DFT results

We ran r2SCAN+SOC on K2Pt(NO2)4Br2 (space group P21/c) and found that its valence-band spin splitting is 0.00 meV, its valence-band linear Rashba/Dresselhaus spin-splitting coefficient is 0.00 eV Å, its conduction band spin-splitting energy is 0.00 meV and its spin-splitting coefficient αCB is 0.00 eV Å.
We ran r2SCAN+SOC on BaSi2O2N2 (space group Cmc21) and found that its valence-band spin splitting is 0.00 meV and its conduction band spin-splitting energy is 0.00 meV.